{"compound": "ordered Si0.75Ge0.25", "space_group": "P-4m2", "method": "WC", "remark": "doubtful: it includes the strain energy of another functional's geometry", "alloy formation energy referenced to the Fd-3m phases of silicon and germanium [meV/atom]": 10.02}